DFT-r2SCAN gives Bi2AuPd5 (Pmma) an average atomic basin volume of palladium from Bader analysis of 16.9 Å3, an average atomic basin volume of gold from Bader analysis of 19.3 Å3 and an average atomic basin volume of bismuth from Bader analysis of 19.5 Å3.
DFT-r2SCAN predicts that YRh3Ge2 (Imma) has an average atomic basin volume of yttrium from Bader analysis of 15.8 Å3, an average atomic basin volume of rhodium from Bader analysis of 18.7 Å3 and an average atomic basin volume of germanium from Bader analysis of 14.1 Å3.
r2SCAN+rVV10 predicts that Bi3CuGd5 (P63/mcm) has an average atomic basin volume of gadolinium from Bader analysis of 20.8 Å3, an average atomic basin volume of copper from Bader analysis of 23.2 Å3 and an average atomic basin volume of bismuth from Bader analysis of 39.0 Å3.
DFT-r2SCAN gives TcK3O5 (P3121) an average atomic basin volume of potassium from Bader analysis of 19.5 Å3, an average atomic basin volume of technetium from Bader analysis of 9.9 Å3 and an average atomic basin volume of oxygen from Bader analysis of 17.1 Å3.
DFT-r2SCAN gives Hf3C2 (Fddd) an average atomic basin volume of hafnium from Bader analysis of 15.3 Å3 and an average atomic basin volume of carbon from Bader analysis of 14.4 Å3.
r2SCAN+U gives Pu2ScCaO8 (P2) an average atomic basin volume of calcium from Bader analysis of 11.4 Å3, an average atomic basin volume of scandium from Bader analysis of 8.7 Å3, an average atomic basin volume of plutonium from Bader analysis of 14.7 Å3 and an average atomic basin volume of oxygen from Bader analysis of 14.4 Å3.
DFT-r2SCAN gives Co12Yb2P7 (P-6) an average atomic basin volume of ytterbium from Bader analysis of 13.0 Å3, an average atomic basin volume of cobalt from Bader analysis of 10.3 Å3 and an average atomic basin volume of phosphorus from Bader analysis of 13.8 Å3.
r2SCAN+U predicts that MoMnSr2O6 (P1) has an average atomic basin volume of strontium from Bader analysis of 15.8 Å3, an average atomic basin volume of manganese from Bader analysis of 8.4 Å3, an average atomic basin volume of molybdenum from Bader analysis of 8.8 Å3 and an average atomic basin volume of oxygen from Bader analysis of 12.9 Å3.
r2SCAN+U predicts that thulium orthochromite (Pnma) has an average atomic basin volume of thulium from Bader analysis of 11.7 Å3, an average atomic basin volume of chromium from Bader analysis of 7.4 Å3 and an average atomic basin volume of oxygen from Bader analysis of 11.4 Å3.
DFT-r2SCAN gives stibiocolumbite (NbSbO4) an average atomic basin volume of niobium from Bader analysis of 9.2 Å3, an average atomic basin volume of antimony from Bader analysis of 18.8 Å3 and an average atomic basin volume of oxygen from Bader analysis of 13.5 Å3.
DFT-r2SCAN gives TcBa3LiO6 (C2/c) an average atomic basin volume of lithium from Bader analysis of 3.7 Å3, an average atomic basin volume of barium from Bader analysis of 23.2 Å3, an average atomic basin volume of technetium from Bader analysis of 9.6 Å3 and an average atomic basin volume of oxygen from Bader analysis of 14.8 Å3.
DFT-r2SCAN predicts that AlIn2Pt3Zr3 (Amm2) has an average atomic basin volume of zirconium from Bader analysis of 14.3 Å3, an average atomic basin volume of platinum from Bader analysis of 27.4 Å3, an average atomic basin volume of indium from Bader analysis of 19.4 Å3 and an average atomic basin volume of aluminum from Bader analysis of 7.2 Å3.
DFT-r2SCAN gives Ni14CoAs (Amm2) an average atomic basin volume of cobalt from Bader analysis of 10.2 Å3, an average atomic basin volume of nickel from Bader analysis of 10.6 Å3 and an average atomic basin volume of arsenic from Bader analysis of 13.6 Å3.
DFT-r2SCAN gives Zn8Pt2Ir (Immm) an average atomic basin volume of iridium from Bader analysis of 20.3 Å3, an average atomic basin volume of platinum from Bader analysis of 20.7 Å3 and an average atomic basin volume of zinc from Bader analysis of 12.1 Å3.
DFT-r2SCAN predicts that Ag7Pt4 (Cm) has an average atomic basin volume of platinum from Bader analysis of 17.9 Å3 and an average atomic basin volume of silver from Bader analysis of 15.5 Å3.
DFT-r2SCAN predicts that CrAgIO6 (P-31c) has an average atomic basin volume of silver from Bader analysis of 16.6 Å3, an average atomic basin volume of chromium from Bader analysis of 7.2 Å3, an average atomic basin volume of iodine from Bader analysis of 8.8 Å3 and an average atomic basin volume of oxygen from Bader analysis of 13.0 Å3.
DFT-r2SCAN gives InPd2Li (I4/mmm) an average atomic basin volume of lithium from Bader analysis of 3.2 Å3, an average atomic basin volume of palladium from Bader analysis of 20.8 Å3 and an average atomic basin volume of indium from Bader analysis of 17.1 Å3.
r2SCAN+rVV10 predicts that C13H15NO6 (P21) has an average atomic basin volume of carbon from Bader analysis of 8.5 Å3, an average atomic basin volume of hydrogen from Bader analysis of 5.2 Å3, an average atomic basin volume of oxygen from Bader analysis of 16.2 Å3 and an average atomic basin volume of nitrogen from Bader analysis of 6.8 Å3.
DFT-r2SCAN predicts that Y4Pd3Ga (Pmm2) has an average atomic basin volume of yttrium from Bader analysis of 16.7 Å3, an average atomic basin volume of palladium from Bader analysis of 28.9 Å3 and an average atomic basin volume of gallium from Bader analysis of 28.0 Å3.
DFT-r2SCAN predicts that AuCaBa3 (Pm-3m) has an average atomic basin volume of barium from Bader analysis of 43.1 Å3, an average atomic basin volume of calcium from Bader analysis of 91.9 Å3 and an average atomic basin volume of gold from Bader analysis of 48.1 Å3.
r2SCAN+U gives CsFeHPO4F2 (C2221) an average atomic basin volume of cesium from Bader analysis of 36.8 Å3, an average atomic basin volume of iron from Bader analysis of 7.4 Å3, an average atomic basin volume of hydrogen from Bader analysis of 1.3 Å3, an average atomic basin volume of phosphorus from Bader analysis of 2.8 Å3, an average atomic basin volume of oxygen from Bader analysis of 15.8 Å3 and an average atomic basin volume of fluorine from Bader analysis of 15.6 Å3.
DFT-r2SCAN gives PtNi3U2Si4 (P-4m2) an average atomic basin volume of uranium from Bader analysis of 19.4 Å3, an average atomic basin volume of nickel from Bader analysis of 13.6 Å3, an average atomic basin volume of platinum from Bader analysis of 21.3 Å3 and an average atomic basin volume of silicon from Bader analysis of 13.4 Å3.
r2SCAN+rVV10 gives Bi3Sb2 (Cm) an average atomic basin volume of bismuth from Bader analysis of 33.2 Å3 and an average atomic basin volume of antimony from Bader analysis of 34.4 Å3.
r2SCAN+rVV10 gives Bi2MgSc (R3m) an average atomic basin volume of scandium from Bader analysis of 13.0 Å3, an average atomic basin volume of magnesium from Bader analysis of 8.0 Å3 and an average atomic basin volume of bismuth from Bader analysis of 45.2 Å3.
r2SCAN+rVV10 predicts that FrCaBiCl6 (P312) has an average atomic basin volume of francium from Bader analysis of 44.8 Å3, an average atomic basin volume of calcium from Bader analysis of 13.1 Å3, an average atomic basin volume of bismuth from Bader analysis of 20.4 Å3 and an average atomic basin volume of chlorine from Bader analysis of 36.1 Å3.
DFT-r2SCAN gives InRh4Zr3 (Pmma) an average atomic basin volume of zirconium from Bader analysis of 13.2 Å3, an average atomic basin volume of rhodium from Bader analysis of 20.6 Å3 and an average atomic basin volume of indium from Bader analysis of 17.0 Å3.
DFT-r2SCAN predicts that GaHf3CN (P-3m1) has an average atomic basin volume of hafnium from Bader analysis of 12.8 Å3, an average atomic basin volume of gallium from Bader analysis of 22.9 Å3, an average atomic basin volume of carbon from Bader analysis of 13.6 Å3 and an average atomic basin volume of nitrogen from Bader analysis of 12.2 Å3.
r2SCAN+U gives CrMgKF6 (P-31c) an average atomic basin volume of potassium from Bader analysis of 20.3 Å3, an average atomic basin volume of magnesium from Bader analysis of 4.5 Å3, an average atomic basin volume of chromium from Bader analysis of 7.5 Å3 and an average atomic basin volume of fluorine from Bader analysis of 15.9 Å3.
r2SCAN+rVV10 gives La6As4P (Cmcm) an average atomic basin volume of lanthanum from Bader analysis of 25.4 Å3, an average atomic basin volume of arsenic from Bader analysis of 34.9 Å3 and an average atomic basin volume of phosphorus from Bader analysis of 37.9 Å3.
r2SCAN+rVV10 gives C6H9O9P3 (P-1) an average atomic basin volume of carbon from Bader analysis of 11.5 Å3, an average atomic basin volume of hydrogen from Bader analysis of 2.8 Å3, an average atomic basin volume of phosphorus from Bader analysis of 3.5 Å3 and an average atomic basin volume of oxygen from Bader analysis of 17.8 Å3.
DFT-r2SCAN gives PbCaBa (Pnma) an average atomic basin volume of barium from Bader analysis of 34.0 Å3, an average atomic basin volume of calcium from Bader analysis of 18.0 Å3 and an average atomic basin volume of lead from Bader analysis of 64.8 Å3.
DFT-r2SCAN gives PdYSi2 (Cmcm) an average atomic basin volume of yttrium from Bader analysis of 15.4 Å3, an average atomic basin volume of palladium from Bader analysis of 21.0 Å3 and an average atomic basin volume of silicon from Bader analysis of 17.6 Å3.